Compound & System & Functional & Result \\
\hline
transition state for conversion of SiH$_{2}$I$_{2}$ and CH$_{3}$SH into SiHI$_{2}$SCH$_{3}$ and H$_{2}$ by homogeneous vapor-phase protonolysis & on the S = 0 spin surface & ωB97X-D3(BJ) & r_H–H (bond being formed) 1.18 Å; Mayer bond-order index for the developing H-H bond 0.26 \\
gas-phase abstraction Co(EtCp)2 + H → Co(cyclo[C(CH2CH2)CHCHCHCH])(EtCp) + H2 & - & ωB97X-D3(BJ) & d(H–H) of the new bond in the second product 0.76 Å; MBO(H–H) for the new bond in product 2 1.00 \\
transition state for conversion of SiH$_{2}$I$_{2}$ and HN(CH$_{3}$)$_{2}$ into SiHI$_{2}$N(CH$_{3}$)$_{2}$ and H$_{2}$ by homogeneous vapor-phase protonolysis & on the S = 0 spin surface & ωB97X-D3(BJ) & r_H–H (bond being formed) 1.07 Å; Mayer bond-order index for the developing H-H bond 0.45 \\
Ir(CH$_{2}$CHCH$_{2}$)(CO)$_{3}$ + H$_{2}$ → IrH$_{2}$(CH$_{2}$CHCH$_{2}$)(CO)$_{3}$ (gas phase, oxidative addition) & - & ωB97X-D3(BJ) & interatomic distance across the former H–H bond in the product 2.11 Å; Mayer bond order of the broken H–H bond in the product 0.04; r_Ir–H (new bond, product geometry) 1.61 Å; MBO(Ir–H) for the new bond in the product 0.80; partial charge on the product's iridium atom (Hirshfeld scheme) 0.06 e \\
the reactant complex of the gas-phase protolysis TaHCp2(OH)2 + H2O → TaCp2(OH)3 + H2 & singlet & ωB97X-D3(BJ) & interatomic distance for the H-H bond made in the reaction 3.62 Å; H–H Mayer bond order (bond formed in the reaction) 0.00 \\